Calculated properties

- MgK2GeS4 (space group I-42m, tetragonal): DFT-PBEsol static dielectric constant 8
- Sc2C3N6 (space group R32, rhombohedral): DFT-PBEsol static dielectric constant 12
- U2Cs2O6BrCl (space group Pm, monoclinic): DFT (r2SCAN) static dielectric constant 10
- AlGaMgSe2Te2 (space group C2, monoclinic): DFT-PBEsol static dielectric constant 10